Simulation summary

With PET-OMat-S (machine-learned potential), we obtain for Pd₂Ga in P6̄2m a lowest optical-branch frequency at the BZ center (negative for an imaginary mode) of 69.79 1/cm.